First-principles data

1. added chlorine atom in amorphous Ir₄₅Ta₅₅, average over simulation cells: r2SCAN (remark: not checked against measurements; an unconverged hop may be higher; a learned potential made the glass) ZPE contribution to the permeation activation energy, referenced to Cl₂ molecules in the gas phase 0.03 eV
2. added bromine atom in amorphous Ru₅₀Ta₅₀, average over simulation cells: r2SCAN (remark: not checked against measurements; the chain of hops may not join up in DFT; a learned potential made the glass) ZPE contribution to the permeation activation energy, referenced to Br₂ molecules in the gas phase 0.02 eV